{"compound": "tetragonal Sb1 Sn5 Te4", "space_group": "I4/mmm", "method": "r2SCAN meta-GGA", "bulk elastic modulus [GPa]": 44}
{"compound": "trigonal barium calcium chloride BaCa₂Cl₆", "space_group": "P-31m", "method": "r2SCAN+rVV10", "bulk elastic modulus [GPa]": 27}
{"compound": "PbGe3", "space_group": "P-4m2", "method": "r2SCAN+rVV10", "bulk elastic modulus [GPa]": 55}
{"compound": "CuGa3As2Se2", "space_group": "P-4m2", "method": "r2SCAN meta-GGA", "bulk elastic modulus [GPa]": 71}
{"compound": "tetragonal Pt-Zn-In compound Pt₆ZnIn", "space_group": "P4/mmm", "method": "r2SCAN meta-GGA", "bulk elastic modulus [GPa]": 227}
{"compound": "cubic Ca1 Nb1 O6 Sr1 Ti1", "space_group": "F-43m", "method": "r2SCAN+rVV10", "bulk elastic modulus [GPa]": 184}
{"compound": "monoclinic scandium iron germanide Sc₃FeGe₃", "space_group": "C2/m", "method": "r2SCAN meta-GGA", "bulk elastic modulus [GPa]": 99}
{"compound": "CuSbSe", "space_group": "C2/m", "method": "r2SCAN+rVV10", "bulk elastic modulus [GPa]": 29}
{"compound": "cubic barium yttrium protactinium oxide Ba₂YPaO₆", "space_group": "Fm-3m", "method": "r2SCAN meta-GGA", "bulk elastic modulus [GPa]": 128}
{"compound": "Nb2CP", "space_group": "P63/mmc", "method": "DFT (PBEsol)", "bulk elastic modulus [GPa]": 243}
{"compound": "La2Zn2O5", "space_group": "C2/c", "method": "r2SCAN meta-GGA", "bulk elastic modulus [GPa]": 111}
{"compound": "ThFe2SiC", "space_group": "Cmcm", "method": "r2SCAN+rVV10", "bulk elastic modulus [GPa]": 148}